Calculated properties

We ran r2SCAN on ZnO (P63mc) with Mo on 2.78% of the Zn sites (1.2×10²¹ cm⁻³) (periodic array of neutral dopants, at the undoped r2SCAN lattice, site symmetry 3m) (remark: not checked against measurements) and found that its average Mo nearest-neighbor distance is 1.947 angstrom, its shortest distance from Mo to an atom in its first coordination shell is 1.925 angstrom, its longest first-neighbour distance around the molybdenum atom is 2.014 angstrom, its off-centre displacement of molybdenum is 0.28 angstrom, its magnetic moment per dopant atom is 2.09 Bohr magnetons and its average bond length of the replaced host atom before doping is 1.973 angstrom.
When β-Ga2O3 (C2/m) with Mo on 8.33% of the Ga sites (3.2×10²¹ cm⁻³) (periodic array of neutral dopants, site beside 6 O, at the undoped r2SCAN lattice, site symmetry m) is calculated with r2SCAN (remark: not checked against measurements), the average Mo nearest-neighbor distance is 2.092 angstrom, the shortest distance from Mo to an atom in its first coordination shell is 2.058 angstrom, the longest first-neighbour distance around the molybdenum atom is 2.128 angstrom, the off-centre displacement of molybdenum is 0.03 angstrom, the magnetic moment per dopant atom is 3 Bohr magnetons and the average bond length of the replaced host atom before doping is 1.998 angstrom.